* NiSi2(110) [Fm-3m] deposited on BaSnO3(100) [Pm-3m]: r²SCAN+rVV10 minimum distance across the interface d_min 1.69 Å, interface dipole potential step ΔV 0.41 eV
* P-for-As substitution at the TiN/In0.5Ga0.5As interface, TiN(001) ∥ In0.5Ga0.5As(001), 1.44×10¹⁴ per cm²: HSE06 (remark: the Fermi level reaches a band edge; an idealized interface; the same calculation in r2SCAN failed its lab check on Si and Ge) electron Schottky barrier height -0.25 eV, φB,p 0.88 eV
* film of RbCaF3(110) [Pm-3m] on Cu2O(110) [Pn-3m]: r²SCAN+rVV10 with HSE06 band edges valence band offset ΔEv (positive if lower in Cu2O) -4.67 eV, conduction band offset ΔEc (positive if lower in Cu2O) 2.10 eV
* P-62m Pd2Si(11-21) on Pnma PtSi(011): r²SCAN+rVV10 work of separation 2.39 J/m2, minimum distance across the interface d_min 2.35 Å, CPD 0.07 eV
* film of AgAlTe2(110) [I-42d] on CdSe(110) [F-43m]: HSE06 (remark: not checked against measurements) valence band offset ΔEv (positive if lower in CdSe) 0.79 eV, conduction band offset ΔEc (positive if lower in CdSe) 1.36 eV
* crystalline Zr3TiN4 gate electrode on a-HfO2, with 4.5 interfacial O atoms per nm²: r2SCAN (remark: a learned potential made the glass) work function of the separated electrode 5.338 eV
* film of NiO(100) [Fm-3m] on CaS(100) [Fm-3m]: r²SCAN+rVV10 with HSE06 band edges valence band offset ΔEv (positive if lower in CaS) 0.34 eV, conduction band offset ΔEc (positive if lower in CaS) 1.57 eV
* film of ZrO2(100) [Pca21] on HfSe3(001) [P21/m]: r²SCAN+rVV10 with HSE06 band edges valence band offset ΔEv (positive if lower in HfSe3) -2.05 eV, conduction band offset ΔEc (positive if lower in HfSe3) 2.62 eV
* In0.3125Al0.6875N/Al0.875Ga0.125N on GaN(0001): HSE06 + spin-orbit coupling conduction band offset ΔEc (positive if lower in In0.3125Al0.6875N) 1.369 eV, calculated energy gap of In0.3125Al0.6875N 2.908 eV, calculated energy gap of Al0.875Ga0.125N 4.799 eV
* Mo3Al2C(110) [P4132] deposited on Lu2Ti2O7(110) [Fd-3m]: r²SCAN+rVV10 (remark: this method failed a lab check: work of separation) work of separation 1.70 J/m2
* 4H SiC(0001)A deposited on HfS2(0001) [P-3m1]: r²SCAN+rVV10 work of separation 1.17 J/m2, minimum distance across the interface d_min 1.73 Å, interface dipole potential step ΔV -0.41 eV
* WS2(0001) [P63/mmc] deposited on Rb2CaH4(001) [I4/mmm]: r²SCAN+rVV10 work of separation 0.25 J/m2, minimum distance across the interface d_min 3.24 Å, interface dipole potential step ΔV 0.72 eV
* HfRh/In2AsP(110): r²SCAN with HSE06 band edges (remark: this method failed its lab check) electron Schottky barrier -0.16 eV, hole Schottky barrier 0.91 eV
* film of Sc2O3(110) [Ia-3] on HfO2(110) [Fm-3m]: r²SCAN+rVV10 with HSE06 band edges valence band offset ΔEv (positive if lower in HfO2) -0.44 eV, conduction band offset ΔEc (positive if lower in HfO2) -0.19 eV
* Sn in place of Ga at the interface of Pd(001) on GaAs(001), 1.56×10¹⁴ per cm²: HSE06 (remark: a lone dopant may differ; an idealized interface; the same calculation in r2SCAN failed its lab check on Si and Ge) site energy when replacing gallium in the interior of GaAs, with the main interface site taken as zero 1.34 eV, energy difference (Ga site in the 3rd atomic plane of GaAs minus main interface site) 0.39 eV, energy with respect to the main interfacial site when replacing gallium in the first atomic layer of GaAs 0.00 eV
* Zr2Pd/β-Ga2O3(100): r²SCAN with HSE06 band edges (remark: this method failed its lab check) electron Schottky barrier 0.17 eV, hole Schottky barrier 4.01 eV
* Bi(0001) on an Y2Si2O7(110) substrate: r²SCAN+rVV10 interfacial separation 2.65 Å
* Si/Si0.21875Ge0.78125 on Si(001): HSE06 + spin-orbit coupling conduction band offset ΔEc (positive if lower in Si) 0.286 eV, valence band offset ΔEv (positive if lower in Si0.21875Ge0.78125) -0.820 eV, calculated energy gap of Si 1.123 eV, calculated energy gap of Si0.21875Ge0.78125 0.590 eV
* a-Nb0.8Si0.2O2.4 deposited on GaP: r²SCAN with hybrid band edges (remark: a learned potential made the glass; this method failed its lab check) conduction band discontinuity (Nb0.8Si0.2O2.4 relative to GaP) 0.018 eV, valence band discontinuity (hole barrier) 3.44 eV
* Sr2Nb5O9(001) [P4/mmm] deposited on SiC2N4(100) [Pn-3m]: r²SCAN+rVV10 minimum distance across the interface d_min 2.48 Å
* film of CaNb2O6(010) [Pbcn] on BiAlO3(11-20) [R3c]: r²SCAN+rVV10 with HSE06 band edges valence band offset ΔEv (positive if lower in BiAlO3) -1.00 eV
* Ag(111)/monolayer SnSe junction: r²SCAN+rVV10 work of separation without relaxation 0.865 J/m2, interfacial spacing 2.729 Å, contact work function 4.527 eV, sheet-induced vacuum level shift -0.396 eV
* amorphous La0.9Y0.1O1.5 on Si: r2SCAN (remark: a learned potential made the glass; this method failed its lab check) density of the dielectric 5.864 g/cm^3, insulator's high-frequency relative permittivity ε∞ 4.096
* Se in place of Si at the interface of NiSi2(111) on Si(111), type A, 1.95×10¹⁴ per cm²: r2SCAN (remark: a lone dopant may differ; an idealized interface; this method failed its lab check) ΔE vs. main interface site (Si site, Si interior) 0.95 eV, energy change on moving the solute from the main interface site to a substitutional site in the 6th Si atomic layer 0.90 eV, energy at the substitutional site in the third Si atomic layer relative to the main interface site 0.73 eV, solute energy relative to the main interface site (Si site, second atomic layer on the Si side) 0.46 eV, E(Si site, 1st atomic layer of Si) − E(main interface site) 0.38 eV, energy with respect to the main interfacial site when replacing silicon in the first atomic layer of NiSi2 0.00 eV
* YZn(110) [Pm-3m] deposited on Sr2NBr(10-14) [R-3m]: r²SCAN+rVV10 minimum distance across the interface d_min 2.08 Å, interface dipole potential step ΔV 1.79 eV
* I4/mcm Pt3Ge(112) on P21/c La2Si2O7(011): r²SCAN+rVV10 with HSE06 band edges (remark: this method failed a lab check: a barrier's change between two metals on one substrate) electron Schottky barrier 3.75 eV, hole Schottky barrier 3.20 eV
* interfacial boron impurity on silicon lattice sites, epitaxial NiSi2(111) on Si(111), type A, 1.95×10¹⁴ per cm²: r2SCAN (remark: a lone dopant may differ; an idealized interface; this method failed its lab check) ΔE_seg (bulk Si → interface) -0.25 eV, E_seg (relative to bulk NiSi2) -0.69 eV, impurity energy in bulk NiSi2 relative to bulk silicon 0.45 eV
* film of BaCl2(100) [Pnma] on SnO2(100) [P42/mnm]: r²SCAN+rVV10 with HSE06 band edges valence band offset ΔEv (positive if lower in SnO2) 0.27 eV, conduction band offset ΔEc (positive if lower in SnO2) 3.67 eV
* BaxCa1−xTiO3 (x = 0.5)–KTaO3 heterointerface on KTaO3(001): a dielectric-dependent hybrid + spin-orbit coupling valence band offset ΔEv (positive if lower in KTaO3) 0.306 eV, calculated energy gap of Ba0.5Ca0.5TiO3 3.302 eV, calculated energy gap of KTaO3 3.775 eV
* Ta/AlGaN2(10-10): r²SCAN with HSE06 band edges (remark: this method failed its lab check) electron Schottky barrier 1.42 eV, hole Schottky barrier 2.76 eV
* P63/mmc V2AlC(10-10) on C2/m SrBi2O4(100): r²SCAN+rVV10 with HSE06 band edges (remark: this method failed a lab check: a barrier's change between two metals on one substrate) electron Schottky barrier 0.44 eV, hole Schottky barrier 3.09 eV
* Al(100) [Fm-3m] contact to Sr3P4(110) [Fdd2]: r²SCAN+rVV10 with HSE06 band edges (remark: this method failed a lab check: a barrier's change between two metals on one substrate) electron Schottky barrier 0.63 eV, hole Schottky barrier 0.87 eV